DFT results

We ran r²SCAN on r²SCAN+rVV10 geometries on a Cl atom (bonded to Mo) of intact adsorbed MoO2Cl2 on bare (111) slab of bixbyite-phase In2O3 (surface coverage 0.56 nm⁻²) (remark: at best metastable, as a reacted form is lower; less sure, as electrons probably drifted into a level that the hole pulls down) and found that its Cl Bader charge (core-hole state, incl. hole charge) is 0.12 e and its number of electrons gained by the adsorbate on core-hole formation from Bader analysis, which overestimates the charge transfer is 0.33.
We ran r²SCAN on r²SCAN+rVV10 geometries on a Cl atom (in ClH2Si; bonded to Si) of reacted SiH2Cl2 (split into ClH2Si (on P) and Cl (on In)) on bare (110) face of InP (surface coverage 0.68 nm⁻²) (remark: other products may be lower) and found that its ground-state Bader charge of Cl is -0.76 e, its Cl Bader charge (core-hole state, incl. hole charge) is -0.03 e and its number of electrons gained by the adsorbate on core-hole formation from Bader analysis, which overestimates the charge transfer is 0.33.
When a Cl atom (bonded to 3 W of the surface; one of 3 alike) of reacted InCl3 (split into In (on W) and 3 × Cl (on W)) on clean W(110) surface (surface coverage 0.88 nm⁻²) is calculated with r²SCAN on r²SCAN+rVV10 geometries (remark: other products may be lower), the ground-state Bader charge of Cl is -0.63 e, the Cl Bader charge (core-hole state, incl. hole charge) is -0.12 e, the number of electrons gained by the adsorbate on core-hole formation from Bader analysis, which overestimates the charge transfer is 0.54 and the highest minus lowest initial-state Cl 2p3/2 core-level shift (CLS) among like atoms is 0.12 eV.
When a Cl atom (bonded to Ta) of intact adsorbed TaCl5 on bare (10-10) face of AlN (surface coverage 1.08 nm⁻²) is calculated with r²SCAN on r²SCAN+rVV10 geometries (remark: partly dissociated, with a bond stretched by over 18%; at best metastable, as a reacted form is lower), the ground-state Bader charge of Cl is -0.53 e, the Cl Bader charge (core-hole state, incl. hole charge) is 0.10 e and the number of electrons gained by the adsorbate on core-hole formation from Bader analysis, which overestimates the charge transfer is 0.37.
When a Cl atom (in Cl5Si2; bonded to Si; Cl-Si 2.10 Å) of reacted Si2Cl6 (split into Cl5Si2 (on Ge) and Cl (on Si)) on adsorbate-free (100) surface of Si0.5Ge0.5 with p(2×2)-ordered tilted dimers (surface coverage 0.82 nm⁻²) is calculated with r²SCAN on r²SCAN+rVV10 geometries (remark: one random arrangement of the alloy; other products may be lower), the ground-state Bader charge of Cl is -0.72 e, the Cl Bader charge (core-hole state, incl. hole charge) is -0.05 e and the number of electrons gained by the adsorbate on core-hole formation from Bader analysis, which overestimates the charge transfer is 0.22.
We ran r²SCAN on r²SCAN+rVV10 geometries on a Cl atom (in Cl3OW; bonded to W) of reacted WOCl4 (split into Cl3OW (on Co) and Cl (on Co)) on clean Co(0001) surface (surface coverage 1.19 nm⁻²) (remark: other products may be lower) and found that its ground-state Bader charge of Cl is -0.54 e, its Cl Bader charge (core-hole state, incl. hole charge) is 0.03 e and its number of electrons gained by the adsorbate on core-hole formation from Bader analysis, which overestimates the charge transfer is 0.83.
When an extra Cl atom in amorphous Mo2C (in one cell, at the most stable site, with nearby atoms Mo 2.34, Mo 2.41, Mo 2.44, Mo 2.54, Mo 2.70, Mo 2.95, Mo 2.99 Å away) is calculated with r2SCAN (remark: a most stable site has a host atom moved to another place, and a lower one may have been missed; a learned potential made the glass), the partial charge on chlorine from Bader analysis is -0.79 e, the estimated partial volume per Cl atom is 15.0 Å^3 and the largest shift in a host atom's position (one carbon atom) is 2.90 angstrom.
When a Cl atom (in Cl4H3N2Si2; bonded to Si; one of 4 alike) of the adsorbed product of the step N-Si(SiCl3)Cl2* + N2H4 → N-Si(SiCl3)Cl(NHNH2)* + HCl (earlier: Si2Cl6 binds at N-H and loses Cl as HCl; SiCl3 = trichlorosilyl) on β-Si3N4(0001) slab terminated by 6.0 NH2 and 6.0 NH per square nanometer of surface (surface coverage 0.67 nm⁻²) is calculated with r²SCAN on r²SCAN+rVV10 geometries (remark: the product may have lower forms), the ground-state Bader charge of Cl is -0.75 e, the Cl Bader charge (core-hole state, incl. hole charge) is 0.02 e, the number of electrons gained by the adsorbate on core-hole formation from Bader analysis, which overestimates the charge transfer is 0.12 and the highest minus lowest initial-state Cl 2p3/2 core-level shift (CLS) among like atoms is 0.46 eV.
When a Cl atom (bonded to Ga; accepting 2 H bonds from O) of intact adsorbed GaMe2Cl on α-cristobalite SiO2(101) surface with 4.9 single silanol groups per nm² (surface coverage 0.61 nm⁻²) is calculated with r²SCAN on r²SCAN+rVV10 geometries, the ground-state Bader charge of Cl is -0.68 e, the Cl Bader charge (core-hole state, incl. hole charge) is 0.06 e and the number of electrons gained by the adsorbate on core-hole formation from Bader analysis, which overestimates the charge transfer is 0.11.
We ran r²SCAN on r²SCAN+rVV10 geometries on a Cl atom (in Cl3Si; bonded to Si) of the adsorbed product of the step SiCl4 → SiCl3* + Cl* on clean Rh(111) surface (surface coverage 1.01 nm⁻²) (remark: the product may have lower forms) and found that its ground-state Bader charge of Cl is -0.73 e, its Cl Bader charge (core-hole state, incl. hole charge) is -0.04 e and its number of electrons gained by the adsorbate on core-hole formation from Bader analysis, which overestimates the charge transfer is 0.78.
When Cl on S's site next to interstitial H in zinc-blende ZnS (space group F-43m) (charge 0, atom: Cl with 4 Zn at 2.36 to 2.79 Å, part of the defect) is calculated with r2SCAN, the ground-state Bader charge of Cl is -0.67 e.
When a Cl atom (in CH3Cl2Si; bonded to Si, and to Zr of the surface; one of 2 alike) of reacted SiMeCl3 (split into CH3Cl2Si (on O and Zr) and Cl (on Zr)) on bare, unpassivated (-111) surface of the monoclinic polymorph of ZrO2 (surface coverage 0.75 nm⁻²) is calculated with r²SCAN on r²SCAN+rVV10 geometries (remark: other products may be lower), the ground-state Bader charge of Cl is -0.75 e, the Cl Bader charge (core-hole state, incl. hole charge) is 0.00 e and the number of electrons gained by the adsorbate on core-hole formation from Bader analysis, which overestimates the charge transfer is 0.17.
When a Cl atom (bonded to W, and to Hf of the surface) of intact adsorbed WCl6 on amorphous HfO2 with 6.7 OH groups/nm² (surface coverage 0.84 nm⁻²) is calculated with r²SCAN on r²SCAN+rVV10 geometries (remark: one small patch, and a learned potential made the glass; at best metastable, as a reacted form is lower; a bond of the surface opens), the ground-state Bader charge of Cl is -0.53 e, the Cl Bader charge (core-hole state, incl. hole charge) is 0.04 e and the number of electrons gained by the adsorbate on core-hole formation from Bader analysis, which overestimates the charge transfer is 0.16.
We ran r²SCAN on r²SCAN+rVV10 geometries on a Cl atom (bonded to Ti of the surface; one of 2 alike) of reacted SnCl4 (split into Cl2Sn (on Si and Ti) and 2 × Cl (on Ti)) on bare TiSi2 (001) substrate (C54 phase) (surface coverage 0.64 nm⁻²) (remark: the thin slab distorts; the surface is metastable, as it has a lower form; other products may be lower) and found that its ground-state Bader charge of Cl is -0.62 e, its Cl Bader charge (core-hole state, incl. hole charge) is 0.00 e and its number of electrons gained by the adsorbate on core-hole formation from Bader analysis, which overestimates the charge transfer is 0.51.
When a Cl atom (in Cl3Zr; bonded to Zr; accepting an H bond from O; one of 3 alike) of the adsorbed product of the step O-H* + ZrCl4 → O-ZrCl3* + HCl on OH-terminated anatase TiO2(001) (4.7 terminal OH nm⁻²) (surface coverage 0.78 nm⁻²) is calculated with r²SCAN on r²SCAN+rVV10 geometries (remark: the real surface's full reconstruction is left out; the product may have lower forms), the ground-state Bader charge of Cl is -0.66 e, the Cl Bader charge (core-hole state, incl. hole charge) is 0.07 e, the number of electrons gained by the adsorbate on core-hole formation from Bader analysis, which overestimates the charge transfer is 0.19 and the highest minus lowest initial-state Cl 2p3/2 core-level shift (CLS) among like atoms is 0.60 eV.
We ran r²SCAN on r²SCAN+rVV10 geometries on a Cl atom (bonded to Si) of intact adsorbed SiMeCl3 on clean Ru(0001) surface (surface coverage 0.99 nm⁻²) (remark: at best metastable, as a reacted form is lower) and found that its ground-state Bader charge of Cl is -0.74 e.
We ran r2SCAN on interstitial Cl in ZrSi2 (space group Cmcm) (another low site, Cl takes a site of Si and pushes that atom out, Cl next to 2 Zr and 7 Si, host Si displaced off the lattice sites, 0.58 Å from the nearest ideal Si site) and found that its q_Bader(Cl) is -0.80 e and its Cl Bader volume is 17.6 Å^3.
We ran r2SCAN on diffusion of interstitial Cl in tetragonal IrO2 (space group #136) (stable site: Cl on an O site with the O kicked out, topmost saddle for [001] hopping, Cl surrounded by 6 O and 6 Ir) and found that its q_Bader(Cl) is -0.14 e and its Cl Bader volume is 13.1 Å^3.
When a Cl atom (in ClH2Si; bonded to Si; accepting an H bond from O) of reacted SiH2Cl2 (split into ClH2Si (on O) and Cl (on Ta)) on amorphous Ta2O5 with 4.7 OH groups/nm² (surface coverage 0.79 nm⁻²) is calculated with r²SCAN on r²SCAN+rVV10 geometries (remark: one small patch, and a learned potential made the glass; the surface is metastable, as it has a lower form; other products may be lower), the ground-state Bader charge of Cl is -0.76 e, the Cl Bader charge (core-hole state, incl. hole charge) is 0.02 e and the number of electrons gained by the adsorbate on core-hole formation from Bader analysis, which overestimates the charge transfer is 0.16.
When a Cl atom (in Cl2HSi; bonded to Si, and to Al of the surface) of reacted SiHCl3 (split into Cl2HSi (on Al) and Cl (on Al)) on clean Al(111) surface (surface coverage 0.91 nm⁻²) is calculated with r²SCAN on r²SCAN+rVV10 geometries (remark: other products may be lower), the ground-state Bader charge of Cl is -0.81 e, the Cl Bader charge (core-hole state, incl. hole charge) is -0.13 e and the number of electrons gained by the adsorbate on core-hole formation from Bader analysis, which overestimates the charge transfer is 0.45.
When a Cl atom (in Cl5W; bonded to W; Cl-W 2.37 Å) of reacted WCl6 (split into Cl5W (on Co and Si) and Cl (on Si)) on CoSi2(111) without adsorbates, its outer trilayer consisting of one Co plane between two Si planes (surface coverage 0.91 nm⁻²) is calculated with r²SCAN on r²SCAN+rVV10 geometries (remark: other products may be lower; a charge-transfer final state, so the main line may lie higher), the Cl Bader charge (core-hole state, incl. hole charge) is 0.02 e and the number of electrons gained by the adsorbate on core-hole formation from Bader analysis, which overestimates the charge transfer is 0.91.
When a Cl atom (bonded to Al, and to Cu of the surface; Cl-Al 2.17 Å, Cl-surface Cu 2.56 Å; one of 2 alike) of intact adsorbed Al2Cl6 on clean Cu(111) surface (surface coverage 1.14 nm⁻²) is calculated with r²SCAN on r²SCAN+rVV10 geometries (remark: partly dissociated, with a bond stretched by over 18%; at best metastable, as a reacted form is lower), the ground-state Bader charge of Cl is -0.76 e, the Cl Bader charge (core-hole state, incl. hole charge) is -0.08 e and the number of electrons gained by the adsorbate on core-hole formation from Bader analysis, which overestimates the charge transfer is 0.45.
We ran r²SCAN on r²SCAN+rVV10 geometries on a Cl atom (in Cl2Si; bonded to Si, and to Al of the surface; Cl-Si 2.35 Å, Cl-surface Al 2.28 Å) of the adsorbed product of the step SiCl3* → SiCl2* + Cl* (earlier: Si2Cl6 dissociates at its bond to SiCl3; SiCl3 = trichlorosilyl) on bare α-Al2O3(0001) (coverage 0.73 per nm²) (remark: the product may have lower forms) and found that its ground-state Bader charge of Cl is -0.75 e, its Cl Bader charge (core-hole state, incl. hole charge) is 0.00 e and its number of electrons gained by the adsorbate on core-hole formation from Bader analysis, which overestimates the charge transfer is 0.19.